Computed values

formula & space group & functional & remark & energy relative to the composition-weighted average of Sc$_{2}$ZrNiCu$_{2}$Al$_{3}$ and Sc$_{2}$ZrNiCu$_{2}$Ga$_{3}$ in their Amm2 forms [meV/atom] \\
\hline
Sc2ZrNiCu2AlGa2 & Amm2 & LDA & doubtful: it includes the strain energy of another functional's geometry & 3.037 \\